DFT results

Compound; Space group; Case; experiment; Functional; Remark; Result
MgFeF6; P-1; -; -; r2SCAN+U; -; "volumetric strain ΔV/V_0 due to filling with Li 5.5 %; average Li insertion potential vs. Li metal 6.42 V; avg. E_bind of interstitial Li 6.42 eV atom⁻¹; lithium uptake in atoms per formula unit 1; ΔE vs. competing phases (Li-filled host) 26 meV per atom"
NaMg2GaS4; I-4; -; -; DFT-HSE06; -; theoretical smallest direct gap 3.73 eV
lithium borocarbide (LiBC); P-6m2; -; -; DFT-PBE; -; "G-modulus 118 GPa; E 281 GPa"
CaLu2Ag2S5; R3m; -; -; DFT-r2SCAN; -; enthalpy of formation -1.7 eV atom⁻¹
silver pertechnetate (AgTcO4); I41/amd; -; -; DFT-r2SCAN; -; net magnetization 0.0 Bohr magnetons per atom
LuAuTe2; P3m1; -; -; DFT-HSE06; -; theoretical smallest direct gap 1.31 eV
Mn3PtN; P4/mmm; -; -; DFT-r2SCAN; -; enthalpy of formation -0.6 eV atom⁻¹
HgIn2Te4; C2/m; -; HgIn2Te4 (defect chalcopyrite, I-4): density 6.3 g/cm³ (structure assignment uncertain); r2SCAN+rVV10; -; "calculated density 6.42 g cm⁻³; decomposition energy ΔE_d (compound minus competing phases) 57 meV per atom; cohesive energy (E_coh) 2.61 eV atom⁻¹"
Li5Mg3N4; P-43m; -; -; DFT-HSE06; -; theoretical VBM–CBM gap 0.0 eV
GaMo2O6; Pc; -; -; r2SCAN+U; -; "maximum on-site magnetic moment 1.07 μ_B; magnetization 0.00 T"
Na3AsF6; C2/m; -; -; DFT-r2SCAN; -; "calculated density 3.00 g cm⁻³; decomposition energy ΔE_d (compound minus competing phases) 31 meV per atom; cohesive energy (E_coh) 3.80 eV atom⁻¹"
Rb2GeBr6; P63mc; -; -; r2SCAN+rVV10; -; net magnetization 0.0 Bohr magnetons per atom
VBrCl; Pc; -; -; r2SCAN+rVV10; -; "calculated density 4.06 g cm⁻³; decomposition energy ΔE_d (compound minus competing phases) 62 meV per atom; cohesive energy (E_coh) 4.04 eV atom⁻¹"
Rb2MnPdCl6; P4/mmm; -; -; r2SCAN+U; -; enthalpy of formation -1.6 eV atom⁻¹
yttrium tetraboride (YB4); P4/mbm; no spin; YB4 (UB4 type, P4/mbm): formation enthalpy -261.7 kJ/mol (298 K, reaction calorimetry with Pt); DFT-r2SCAN; -; enthalpy of formation -0.7 eV atom⁻¹
Mn3B10; C2/m; -; -; DFT-PBEsol; the magnetic order is undecided; "maximum on-site magnetic moment 0.48 μ_B; magnetization 0.01 T; magnitude of the spin polarization at the Fermi level 9 %; ferromagnetic stabilization energy relative to the lowest competing magnetic order 0.0 meV per magnetic atom"
Ta2Os2Si; P-3m1; -; -; DFT-r2SCAN; -; enthalpy of formation -0.3 eV atom⁻¹
ScRh2Al; R-3m; -; -; DFT-r2SCAN; -; atomic volume 15 Å3/atom
NaLuTe2; R-3m; -; -; r2SCAN+rVV10; -; "calculated density 6.25 g cm⁻³; decomposition energy ΔE_d (compound minus competing phases) -109 meV per atom; cohesive energy (E_coh) 4.16 eV atom⁻¹"
Rb2NaLuF6; C2/m; -; -; DFT-r2SCAN; -; atomic volume 17 Å3/atom
Zr3Cu4Si4; Immm; -; -; DFT-PBE; -; "calculated density 6.40 g cm⁻³; decomposition energy ΔE_d (compound minus competing phases) -12 meV per atom; cohesive energy (E_coh) 5.22 eV atom⁻¹; N(E_F) 0.49 per eV per atom"
TlMo3S3; P63/m; -; -; DFT-HSE06; -; enthalpy of formation -0.7 eV atom⁻¹
Li6AsI3; P63mc; -; -; r2SCAN+D4; -; calculated density 3.19 g cm⁻³
BaSrTc2O6; P4/mmm; -; -; DFT-r2SCAN; -; "maximum on-site magnetic moment 1.45 μ_B; magnetization 0.00 T; ferromagnetic stabilization energy relative to the lowest competing magnetic order -420 meV per magnetic atom"
rock-salt zirconium monosulfide; -; -; -; r2SCAN+rVV10; -; "calculated density 5.79 g cm⁻³; cohesive energy (E_coh) 6.14 eV atom⁻¹; N(E_F) 0.648 per eV per atom"
Sc3Ni2Si3; Cmcm; -; -; DFT-r2SCAN; -; "calculated density 4.47 g cm⁻³; decomposition energy ΔE_d (compound minus competing phases) -3 meV per atom; cohesive energy (E_coh) 5.33 eV atom⁻¹; N(E_F) 0.31 per eV per atom"
Y2Co3Ir; R-3m; -; -; DFT-r2SCAN; -; atomic volume 16 Å3/atom
VCrBe4; F-43m; -; -; DFT-r2SCAN; -; incompressibility 130 GPa
SrBiO2Cl; Cmcm; -; -; r2SCAN+rVV10; -; "calculated density 6.19 g cm⁻³; decomposition energy ΔE_d (compound minus competing phases) -56 meV per atom; cohesive energy (E_coh) 4.60 eV atom⁻¹"
V2AlB2; Cmmm; no spin; -; DFT-r2SCAN; -; "G-modulus 129 GPa; E 319 GPa"
Cs2SrMgBi2; P21/m; -; -; DFT-HSE06; -; theoretical VBM–CBM gap 1.2 eV
EuYN2; P4/mmm; -; -; DFT-r2SCAN; -; "calculated density 7.29 g cm⁻³; decomposition energy ΔE_d (compound minus competing phases) 13 meV per atom; cohesive energy (E_coh) 5.48 eV atom⁻¹; N(E_F) 0.80 per eV per atom"